DFT results

At the HSE06 level, Pd substituting for In in Ni3In (space group P63/mmc) (1 in 6) (remark: doubtful: the cells may be in different spin or electronic states, so their differences needn't come from the stated change) shows a density of electronic states g(E) within roughly 0.4 eV on either side of the Fermi level of 0.273 states/eV per atom, an electron spin polarization in an energy window around E_F of -17.90 %, a total magnetic moment per cell of 14.98 μ_B and a maximum local spin moment of 0.925 μ_B.

According to r2SCAN+rVV10, CrPt6In (space group P4/mmm) has a density of electronic states g(E) within roughly 0.4 eV on either side of the Fermi level of 0.883 states/eV per atom, an electron spin polarization in an energy window around E_F of 38.32 % and a maximum local spin moment of 3.087 μ_B.

At the mBEEF level, a neutral O monovacancy (VO) in fluorite-type americium dioxide (24-site supercell) (remark: doubtful) shows a density of electronic states g(E) within roughly 0.4 eV on either side of the Fermi level of 0.892 states/eV per atom and an electron spin polarization in an energy window around E_F of 100 %.

According to r2SCAN, Pd substituting for Ru in LaRuSi2 (space group P21/m) (1 in 8) has a density of electronic states g(E) within roughly 0.4 eV on either side of the Fermi level of 0.375 states/eV per atom.

At the PBEsol level, a neutral Zn antisite on the Ni site (ZnNi) in NiZnAs (space group #129) (24-site supercell) shows a density of electronic states g(E) within roughly 0.4 eV on either side of the Fermi level of 0.369 states/eV per atom.

At the LDA level, O substituting for N (next to 6 Ta) in TaNbN2 (space group P-3m1) (16.7% O) shows a density of electronic states g(E) within roughly 0.4 eV on either side of the Fermi level of 0.329 states/eV per atom.

According to r2SCAN+D3(BJ), a 2D form of GeTiTe3 (remark: doubtful: a missing or small moment may come from starting with too little spin, or none) has a density of electronic states g(E) within roughly 0.4 eV on either side of the Fermi level of 0.710 states/eV per atom.

At the HSE06 level, a neutral C vacancy in La9In3C2 (space group P-3m1) (28-atom cell) shows a density of electronic states g(E) within roughly 0.4 eV on either side of the Fermi level of 0.709 states/eV per atom.

At the r2SCAN level, a neutral Pb monovacancy (VPb) (9-fold site) in Sr5Pb3F (space group #69) (36-site supercell) shows a density of electronic states g(E) within roughly 0.4 eV on either side of the Fermi level of 0.511 states/eV per atom.

At the r2SCAN level, a neutral Ga-on-Zn antisite (8-fold site) in Ca2Zn3InGa4 (space group P-4m2) (30-atom cell) shows a density of electronic states g(E) within roughly 0.4 eV on either side of the Fermi level of 0.270 states/eV per atom.

According to PBEsol, a neutral Nb monovacancy (VNb) in NbNiSn (space group #216) (24-site supercell) has a density of electronic states g(E) within roughly 0.4 eV on either side of the Fermi level of 0.727 states/eV per atom.

At the HSE06 level, a neutral Sc monovacancy (VSc) (site 1 of 2) in Sc8InS4 (space group #87) (26-site supercell) shows a density of electronic states g(E) within roughly 0.4 eV on either side of the Fermi level of 0.517 states/eV per atom.

According to HSE12, a neutral Hf monovacancy (VHf) (site 1 of 3) in Hf5Ti2C7 (space group #12) (42-site supercell) has a density of electronic states g(E) within roughly 0.4 eV on either side of the Fermi level of 0.185 states/eV per atom.

At the v2-sregTM level, orthorhombic copper germanium selenide shows a density of electronic states g(E) within roughly 0.4 eV on either side of the Fermi level of 0.182 states/eV per atom.

At the PBEsol level, a Sn dopant on a Ge site (SnGe) (10-fold site) in LaGe5 (space group #71) (substitution level 1/20) shows a density of electronic states g(E) within roughly 0.4 eV on either side of the Fermi level of 0.419 states/eV per atom.

According to PBEsol, a neutral Al vacancy (next to 8 Al, 2 Sc and 2 Ti) in ScTiAl6 (space group P4/mmm) (32-atom cell) has a density of electronic states g(E) within roughly 0.4 eV on either side of the Fermi level of 0.384 states/eV per atom.

According to HSEsol, SnGe4 (space group #8) has a density of electronic states g(E) within roughly 0.4 eV on either side of the Fermi level of 0.019 states/eV per atom.

At the r2SCAN level, a Ga dopant on a Mn site (GaMn) in manganese ditelluride (space group #164) (substitution level 1/9) shows a density of electronic states g(E) within roughly 0.4 eV on either side of the Fermi level of 0.417 states/eV per atom, an electron spin polarization in an energy window around E_F of 47.74 %, a total magnetic moment per cell of 24.58 μ_B and a maximum local spin moment of 3.752 μ_B.

According to HSE06, a Pb dopant on a Ga site (PbGa) (11-fold site) in Ti2RhGa3 (space group #194) (substitution level 1/18) has a density of electronic states g(E) within roughly 0.4 eV on either side of the Fermi level of 0.423 states/eV per atom.

According to r2SCAN, Ga substituting for Si (4-fold site) in Ce2Si7 (space group Cmmm) (1 in 28) has a density of electronic states g(E) within roughly 0.4 eV on either side of the Fermi level of 0.948 states/eV per atom.

At the HISS level, Hf substituting for Zr (13-fold site) in Zr3Ni2Si4 (space group C2/m) (1 in 9) shows a density of electronic states g(E) within roughly 0.4 eV on either side of the Fermi level of 0.260 states/eV per atom.

At the HSE06 level, Co substituting for Ni (6-fold site) in Ti4Ni7Ge6 (space group Im-3m) (1 in 14) shows a density of electronic states g(E) within roughly 0.4 eV on either side of the Fermi level of 0.613 states/eV per atom.

At the PBEsol level, Y2Cu2Ga (space group C2/m) (remark: doubtful: the average over energy may be far from the value at the Fermi level itself, and can even change the other way) shows a density of electronic states g(E) within roughly 0.4 eV on either side of the Fermi level of 0.762 states/eV per atom.

At the PBEsol level, Ca substituting for Mg (next to 5 Mg, 8 Rh and 1 Sc) in Mg4ScRh5 (space group P4/mmm) (1 in 16) shows a density of electronic states g(E) within roughly 0.4 eV on either side of the Fermi level of 0.581 states/eV per atom.

At the r2SCAN level, a Zn dopant on a Si site (ZnSi) in Co3Si (space group #194) (substitution level 1/6) (remark: doubtful: the cells may be in different spin or electronic states, so their differences needn't come from the stated change) shows a density of electronic states g(E) within roughly 0.4 eV on either side of the Fermi level of 0.945 states/eV per atom.

At the PBEsol level, a neutral Sn-on-Ag antisite (site 1 of 6) in Ag15InSn4 (space group P4/mmm) (40-atom cell) shows a density of electronic states g(E) within roughly 0.4 eV on either side of the Fermi level of 0.308 states/eV per atom.

At the LDA level, a Hg dopant on an Au site (HgAu) (5-fold site) in Sr2Au3Zn4Al (space group #21) (substitution level 1/9) shows a density of electronic states g(E) within roughly 0.4 eV on either side of the Fermi level of 0.450 states/eV per atom.

At the PBEsol level, a Sc dopant on a Ti site (ScTi) in TiCu2 (space group #227) (substitution level 1/8) shows a density of electronic states g(E) within roughly 0.4 eV on either side of the Fermi level of 1.125 states/eV per atom, an electron spin polarization in an energy window around E_F of 31.22 %, a total magnetic moment per cell of 11.27 μ_B and a maximum local spin moment of 1.199 μ_B.

According to r2SCAN, a neutral Ti monovacancy (VTi) (next to 5 Ge, 2 Nb, 5 Si and 2 Ti) in Ti3NbGe5Si3 (space group #3) (36-site supercell) has a density of electronic states g(E) within roughly 0.4 eV on either side of the Fermi level of 0.377 states/eV per atom.

According to LDA, neptunium monotelluride (space group #221) has a density of electronic states g(E) within roughly 0.4 eV on either side of the Fermi level of 3.128 states/eV per atom, an electron spin polarization in an energy window around E_F of 84.57 % and a maximum local spin moment of 4.025 μ_B.

According to HSE06+D3(BJ), a Nb dopant on a Mo site (NbMo) (site 2 of 2) in TaMo3Se8 (space group #44) (substitution level 1/6) has a density of electronic states g(E) within roughly 0.4 eV on either side of the Fermi level of 0.343 states/eV per atom.

At the vdW-DF2 level, Pb4Si4Ge3C5 (space group #44) shows a density of electronic states g(E) within roughly 0.4 eV on either side of the Fermi level of 0.304 states/eV per atom.